First-principles data

According to HSE03, a sheet of NpO2F2 (two layers, parallel, O over F) has a largest on-site spin moment of 1.122 μ_B.

According to r2SCAN+SOC, CaMnO2 (P4/mmm) (1 + 1 superlattice) (remark: not the ground state) has a largest on-site spin moment of 4.550 μ_B and a maximum absolute m_orb over all atomic sites of 0.000 μ_B.